Calculated properties

Within hybrid DFT (HSE06), a substitutional As impurity at the Si site adjacent to a substitutional vanadium impurity at the Si site in 4H-SiC (first defect on the hexagonal (h) and second on the cubic (k) Si site, net magnetic moment 1 μB when the charge is +1 and 2 μB when it is 0) (remark: such energies were too low in their lab check) is found to have a vertical emission energy if radiative (electron capture at charge +1) of 1.24 eV, a vertical photoionization energy (electron release from charge 0) of 1.99 eV, a vertical emission energy if radiative (hole capture at charge 0) of 1.15 eV and a vertical photoionization energy (hole release from charge +1) of 1.90 eV. A random atom in amorphous In-Ga-Zn oxide (In:Ga:Zn = 1:1:4) (defect-free) was studied in LAK ΔSCF on r2SCAN geometries (remark: not checked against measurements; a learned potential made the glass), where its core-level O 1s binding-energy shift (relative to its element's mean in the defect-free film, mean over the 3 sites where it's bonded to 1 In, 2 Ga and 1 Zn) equals 0.30 eV, its core-level O 1s binding-energy shift (relative to its element's mean in the defect-free film, mean over the 6 sites where it's bonded to 1 In, 1 Ga and 1 Zn) equals -0.06 eV, its core-level O 1s binding-energy shift (relative to its element's mean in the defect-free film, mean over the 4 sites where it's bonded to 1 In, 1 Ga and 2 Zn) equals 0.17 eV and its core-level Zn 2p binding-energy shift (relative to its element's mean in the defect-free film, mean over 12 sites) equals 0.00 eV. Within r2SCAN+rVV10//rev-vdW-DF2, the Zn(C₂H₅)₂ adsorbate on Ir(111) precovered with acetylacetonate (acac) at an areal density of 3.1 nm⁻² (1.61 nm² cell, acac: acetylacetonate) (remark: the same calculation in rev-vdW-DF2 missed its lab check on clean surfaces; it may split as it lands; an adsorbed state may be short-lived; the layer has a lower arrangement that the search missed; the search may have missed a lower arrangement of the layer; the clean surface's cell may differ in width; it binds differently on the clean surface) is found to have a change in adsorption energy from the clean surface (positive if weaker) of 1.98 eV. A Ga–Si defect pair (Ga_Al–Si_Al) in θ-Al₂O₃ (charge 0, spin 1/2, on the Al site with 4 O at a mean 1.77 Å and the Al site with 4 O at a mean 1.77 Å, about C1 symmetry, nucleus: Ga with 4 O at 1.84 to 1.95 Å, part of the defect, 2.56 Å from the atom with the most spin) was studied in hybrid DFT (HSE06) (remark: this charge is never the stable one), where its quadrupole coupling eQVzz/h of ⁶⁹Ga equals 27.3 MHz, its field-gradient asymmetry η equals 0.13, its net spin on the atom (in its Voronoi cell) equals 0.243 electrons, its net s spin on the atom (in its PAW sphere) equals 0.082 electrons, its net p spin on the atom (in its PAW sphere) equals 0.060 electrons and its net d spin on the atom (in its PAW sphere) equals 0.023 electrons. An In atom (bonded to 5 O; 3.18 Å from the defect) at an O vacancy holding one H (charge -1; as H on metal; the missing O was bonded to 3 In and 1 Zn; nearest metals Zn at 1.7 Å, In at 1.9 Å, In at 2.7 Å, Zn at 3.1 Å and In at 3.2 Å) in amorphous In-Ga-Zn oxide (In:Ga:Zn = 5:1:6) was studied in LAK on r2SCAN geometries (remark: such values missed their lab check, which had only other elements; a learned potential made the glass; metals trap two of the electrons, and in HSE06 such forms are almost never as stable as charge +1), where its quadrupole coupling C_Q of ¹¹⁵In equals -184 MHz. one V atom on free-standing monolayer 1H-MoSe2 with one Mo vacancy (where it lands) was studied in r2SCAN+rVV10, where its Bader charge of V equals 1.18 e, its Hirshfeld moment of V equals 2.47 μB, its net spin moment equals 1 μB and its shortest V-Se distance equals 2.34 Å. Within HSE06 on r2SCAN geometries, an O atom (bonded to 1 In and 2 Ga; 2.55 Å from the defect) at an O vacancy (charge +2; the missing O was bonded to 3 Ga; nearest metals Ga at 1.9 Å, Ga at 2.2 Å, Ga at 2.8 Å, Ga at 3.0 Å and Ga at 3.3 Å) in In-Ga-O in the amorphous phase (In:Ga at. ratio 1:5) (remark: such values missed their lab check; a learned potential made the glass; includes a lasting rearrangement of the glass) is found to have a quadrupole coupling C_Q of ¹⁷O of 3.79 MHz. HI adsorbed on Rh(111) precovered with 11.9 F per nm² (1.01 nm² cell) was studied in optB88-vdW//rev-vdW-DF2 (remark: the same calculation in rev-vdW-DF2 missed its lab check on clean surfaces; an adsorbed state may be short-lived), where its adsorption energy (negative if bound) equals -0.59 eV and its change in adsorption energy from the clean surface (positive if weaker) equals 0.18 eV. Within DFT (r2SCAN), an Al–C defect pair (Al_Si–C_Si) in β-Si₃N₄ (space group P6₃/m) (spin magnetic moments of 1 and 0 μB in charge states 0 and -1, respectively, metastable in charge state 0) is found to have a mass-weighted displacement ΔQ between the charge states (0/-1) of 0.97 amu^½ Å and a largest displacement of an atom between the charge states (0/-1) of 0.09 Å. Ti on Ge's site at the 90° Shockley partial in Ge (space group Fd-3m) (Burgers vector 1/6⟨112⟩, line along ⟨110⟩, glide plane (111), core structure: glide set, with the single-period reconstruction, one defect per 16.1 Å of line) was studied in DFT (r2SCAN), where its distance from Ti to its nearest atom (at the core, charge 0) equals 2.52 Å, its Löwdin charge of Ti (at the core, charge 0) equals 0.83 e, its distance of its best site from the core's centre (charge 0) equals 1.1 Å and its excess Voronoi volume of its best site in the clean core (charge 0) equals -0.6 %. Vanadium (V, which isn't a vacancy) on Zr's site in ZrSiO4 (space group I41/amd) was studied in r2SCAN with HSE06 band edges (remark: less sure for a partly filled d or f shell; the host's gap may be too narrow; this method missed its lab check), where its transition level above valence band (+1/0) equals 1.80 eV, its transition level below conduction band (+1/0) equals 4.65 eV, its transition level above valence band (0/-1) equals 2.91 eV, its transition level below conduction band (0/-1) equals 3.54 eV, its transition level above valence band (-1/-2) equals 5.12 eV and its transition level below conduction band (-1/-2) equals 1.33 eV. Within CCSD(T) with a fixed core hole on r2SCAN+rVV10 geometries, a Si atom (bonded to 2 H) of gaseous silylene (SiH2) (isolated molecule) is found to have a core-level Si 2p3/2 binding-energy shift (relative to Si bonded to 4 H in gaseous SiH4) of 0.87 eV. the Sc-O cleavage reaction in the wet etch of Sc silicate by aqueous OH⁻ (model cluster Sc(OH)₂(H₂O)-OSi(OH)₃) (3 extra explicit H2O, [etchant] = 1 M, hydrolysis pathway) was studied in ωB97M-V/C-PCM//B3LYP-D4 (remark: this method missed its lab check; the change with temperature is unreliable; the metal has fewer neighbors than in many solids, so may react far more easily than its film; the metal may hold too few waters; ωB97M-V's barriers on metals are below measured ones; forms with a further bridge, which can be much lower, were left out), where its log10 of the Eyring rate per bond in s⁻¹ (80 °C, 1 mol/L of etchant) equals 5.6. the elementary step AlH(CH₃)₂* → AlH(CH₃)* + CH₃* on NiAl(110) (Al/Ni termination) precovered with 7.5 CH₃ per nm² (A = 0.94 nm²) was studied in rev-vdW-DF2 (remark: this method missed its lab check on clean surfaces' barriers; the barrier may be far too high, as the path may not begin at the reactant's lowest pose; counts from the reactant's rearranged layer; the top may be too high, as its layer is in a higher form than the reactant's), where its energy of the transition state relative to the gas-phase reactant equals -0.39 eV and its energy of the transition state less that on the clean surface, both relative to the gas equals 1.01 eV. Cu diffusion along the coincidence interface of Ru(0001) with β-Si3N4(0001) (25:3 heterointerface supercell, azimuthal angle 30°, misfit strain of 2.6% and 2.6% accommodated in Si₃N₄) was studied in DFT (PBEsol) (remark: the same calculation in r2SCAN missed its lab check; an idealized interface), where its energy of the substitutional Cu above the most stable state of Cu there equals 0.00 eV, its energy of the pair of substitutional Cu and a vacancy on Ru sites above the most stable state of Cu there equals 1.13 eV and its energy of the Cu interstitial or interstitialcy above the most stable state of Cu there equals 0.91 eV. a lone Os ad-atom on Cu(110) was studied in r2SCAN+rVV10 (remark: this method missed its lab check on metal adatoms; the adatom is metastable, as it's lower once it enters or rearranges the surface), where its adsorption energy from the free atom (negative if bound) equals -5.149 eV. Within hybrid DFT (HSE06), a substitutional Sr impurity at the La site in rhombohedral perovskite LaAlO₃ (net magnetization 1 μB (q = 0), 0 μB (q = -1)) (remark: from an extrapolated curve; such values missed their lab check) is found to have a relaxation energy (charge 0, from the geometry of charge -1) of 0.81 eV and a Huang Rhys factor (charge 0, from the geometry of charge -1) of 26. H_i in a-In-Si-Zn-O (In:Si:Zn = 3:1:2) (Fermi energy at EC, chemical potential set by ½H₂) was studied in hybrid DFT (HSE06) (remark: a learned potential made the glass; not checked against measurements; some of its traps are shallow in r2SCAN, and may ionise in a larger cell), where its standard deviation over sites of the formation energy (charge -1) equals 0.46 eV. Within transition-state theory on RPBE with r2SCAN+rVV10's prefactor, a lone Pd ad-atom on Ru(0001) (remark: the same calculation in r2SCAN+rVV10 missed its lab check on barriers) is found to have a rate per path of hopping in the easiest direction (25 °C) of 1.2e+10 s⁻¹ and a rate per path of hopping in the easiest direction (100 °C) of 3.2e+10 s⁻¹. Within hybrid DFT (HSE06), an As–Sn defect pair (As_Si–Sn_Si) in α-quartz SiO₂ (charge 0, spin 1/2, about C1 symmetry, nucleus: As with 4 O at 1.74 to 1.83 Å, part of the defect and with the most spin) (remark: this charge is never the stable one) is found to have a quadrupole coupling eQVzz/h of ⁷⁵As of -90.2 MHz, a field-gradient asymmetry η of 0.47, a net spin on the atom (in its Voronoi cell) of 0.431 electrons, a net s spin on the atom (in its PAW sphere) of 0.170 electrons, a net p spin on the atom (in its PAW sphere) of 0.106 electrons and a net d spin on the atom (in its PAW sphere) of 0.019 electrons. Sc on Ti's site in anatase TiO2 (space group I41/amd) (charge 0, spin 1/2, about C2v symmetry) was studied in PBEsol on HSE06 geometries (remark: a lower, rearranged state exists), where its net spin on all the O atoms equals 1.06 electrons, its net spin on all the Sc atoms equals 0.00 electrons and its net spin on all the Ti atoms equals -0.06 electrons. an O vacancy decorated with NH near the interface of amorphous Al₂O₃ on amorphous SiO₂ (distance from interface 1 into the amorphous Al₂O₃: 1.2 Å) was studied in DFT (r2SCAN) (remark: one site in one model; not checked against measurements), where its binding energy (positive if bound) relative to a free NH radical (charge 0 before and after) equals 6.95 eV and its binding energy (positive if bound) relative to a free NH radical (Fermi level at the CBM of amorphous Al2O3) equals 6.95 eV. Within PBEsol on r2SCAN+rVV10 geometries, the short-circuited TaC(111)/Pca2_1-Hf₀.₅Zr₀.₅O₂(001)/TaC(111) heterostructure with each electrode terminated by its C plane (8 cation planes thick, ordered alloy, rock-salt TaC strained to fit the film, single domain, polarization counted from cubic fluorite) (remark: the same calculation in r2SCAN+rVV10 missed its lab check; an electrode reconstructed; an interface reacted; includes any change in the interface's bonding) is found to have a change in the electron barrier on polarization switching (pointing away from the electrode minus toward it) of -0.55 eV. An O atom (bonded to 2 Ga and 1 Zn; 3.97 Å from the defect) at an O vacancy (charge +2; the missing O was bonded to 2 Ga and 2 Zn; nearest metals Ga at 2.2 Å, Ga at 2.4 Å, Zn at 2.5 Å, Zn at 2.8 Å and Ga at 3.4 Å) in Ga-Zn-O in the amorphous phase (Ga:Zn at. ratio 5:1) was studied in LAK on r2SCAN geometries (remark: such values missed their lab check; a learned potential made the glass), where its quadrupole coupling C_Q of ¹⁷O equals 4.85 MHz. A C atom (bonded to 3 H and Ga) of intact adsorbed GaMe3 on F/AlN(0001) at θ = 0.75 F per surface Al (adsorbed at an areal density of 1.00/nm²) was studied in r2SCAN on r2SCAN+rVV10 geometries (remark: the slab has an unscreened polarization field; at best metastable, as a reacted form is lower; a bond of the surface opens), where its Bader charge of C (ground state) equals -0.42 e, its Bader charge of C (with the core hole, counting its charge) equals -1.23 e and its adsorbate's gain of Bader electrons with the core hole (which overstates the charge transfer) equals 0.13. a two-dimensional α-type In₂Se₃ monolayer (in a form with sixfold metals and the middle anion off-centre, on the polar form's lattice) was studied in DFT (LDA) (remark: not checked against measurements), where its energy relative to the polar form equals -17.99 meV per 5-atom cell. monoclinic (P21/c) Hf₀.₅Zr₀.₅O₂ with La on 12.5% of cation sites and F on 6.25% of anion sites (fully relaxed Hf₁₄Zr₁₄La₄O₆₀F₄ supercell, one special quasi-random structure) was studied in r2SCAN+rVV10 (remark: not checked against measurements), where its mean optical permittivity equals 4.54. Within r2SCAN with semicore states, a Zn atom (bonded to 5 O at 1.91 to 2.49 Å) in amorphous multicomponent oxide with In, Ga and Zn cations in a mole ratio of 3:1:1 (sample 8, generated by quenching, no defect introduced) (remark: such values missed their lab check; a learned potential made the glass) is found to have a quadrupole coupling C_Q of ⁶⁷Zn of -19.0 MHz. the precursor complex in the gas-phase ligand metathesis of TiH₃F with AlH₃ giving TiH₄ and AlH₂F (total electron spin 0) was studied in PBE0-D3(BJ)//ωB97X-D3(BJ) (remark: not checked against measurements), where its enthalpy at 298 K relative to the separated reactants equals -159.7 kJ/mol. adsorbed AlHCl₂ → adsorbed AlCl₂ + adsorbed H on η2-CuAl(001) with Al/Cu termination, lattice axes labelled so that b < c < a was studied in rev-vdW-DF2 (remark: this method missed its lab check), where its activation barrier from the adsorbed reactant equals 0.73 eV and its energy of the transition state relative to the gas-phase reactant equals -1.36 eV. An O atom (bonded to 1 C at 1.52 Å and 2 Si at 1.83 to 1.91 Å; 4.5 Å from the defect's centre; 1.0 Å into the amorphous SiO2 from the interface) at an O vacancy (charge +2; 0.3 Å into the amorphous SiO2 from the interface) in a stack of SiO₂ on (1-100) 4H-SiC was studied in hybrid DFT (HSE06) (remark: one small model of the interface), where its intrinsic-atomic-orbital (IAO) charge of O (ground state) equals -0.60 e. Within TASK on r2SCAN geometries, the F-43m ZnTe host with copper incorporated at 3.12% of the zinc lattice positions (5.6×10²⁰ cm⁻³) (periodic impurity array (q = 0), undoped r2SCAN+rVV10 latt. params., w/o SOC) (remark: the same calculation in HSE06 missed its lab check) is found to have a computed change in the band gap (undoped host with as many holes in jellium) of 0.012 eV, a rise of the absorption edge (undoped host with as many holes in jellium) of 0.293 eV, an optical effective mass (undoped host with as many holes in jellium) of 0.520 m_e and a unscreened plasma energy (undoped host with as many holes in jellium) of 1.21 eV.